| formula | space group | functional | formation energy per atom [eV atom⁻¹] |
|---|---|---|---|
| tetragonal TiTaRu2 | No. 123 | MS2 | -0.6 |
| orthorhombic CuAuClI | No. 25 | SevenNet-0+D3(BJ) (machine-learned potential) | -0.2 |